With r2SCAN+U, we obtain for O₆Se₂V in P2₁/c (at 300 K) a cubic anharmonic force as a percentage of the harmonic force at classical thermal displacements of 15, a percent 4-phonon contribution to τ⁻¹ of heat-carrying phonons of 12 and a wave-like tunneling share of κL in percent of 8. With r²SCAN, we obtain for Sr2ScAlO5 in Cmc21 (at 600 K) a cubic anharmonic force as a percentage of the harmonic force at classical thermal displacements of 23, a percent 4-phonon contribution to τ⁻¹ of heat-carrying phonons of 10 and a wave-like tunneling share of κL in percent of 20. With r²SCAN, we obtain for Ca₃CuIrO₆ in C2/c (at 600 K) a cubic anharmonic force as a percentage of the harmonic force at classical thermal displacements of 23, a percent 4-phonon contribution to τ⁻¹ of heat-carrying phonons of 16 and a wave-like tunneling share of κL in percent of 38. Calculations on Ba₄Ir₃NbO₁₂ in R-3m (at 600 K) with r²SCAN yield a cubic anharmonic force as a percentage of the harmonic force at classical thermal displacements of 21, a percent 4-phonon contribution to τ⁻¹ of heat-carrying phonons of 14 and a wave-like tunneling share of κL in percent of 21. With r2SCAN+rVV10, we obtain for Se₄Y₂Zn in Fd-3m (at 600 K) a cubic anharmonic force as a percentage of the harmonic force at classical thermal displacements of 29, a percent 4-phonon contribution to τ⁻¹ of heat-carrying phonons of 17 and a wave-like tunneling share of κL in percent of 12. With r²SCAN, we obtain for AlPtTa in F-43m (at 600 K) a cubic anharmonic force as a percentage of the harmonic force at classical thermal displacements of 17, a percent 4-phonon contribution to τ⁻¹ of heat-carrying phonons of 12 and a wave-like tunneling share of κL in percent of 0.00. Calculations on MnO₆TaW in P4₂nm (at 600 K) with r2SCAN+U yield a cubic anharmonic force as a percentage of the harmonic force at classical thermal displacements of 21, a percent 4-phonon contribution to τ⁻¹ of heat-carrying phonons of 13 and a wave-like tunneling share of κL in percent of 22. Calculations on strontium orthosilicate in Fddd (at 600 K) with r²SCAN yield a cubic anharmonic force as a percentage of the harmonic force at classical thermal displacements of 21, a percent 4-phonon contribution to τ⁻¹ of heat-carrying phonons of 13 and a wave-like tunneling share of κL in percent of 18.